Formula; System; Theory; Remark; Energy of segregation from the same kind of site in bulk CuAl₂ to the most stable site (negative if bound) [eV]
Cl substituting for Cu at the (112)[1-10] symmetric tilt grain boundary in θ-CuAl2; 1.21 solute atoms per nm²; r2SCAN; "not checked against measurements; may include another fault beside the boundary; a lower structure may exist"; -1.48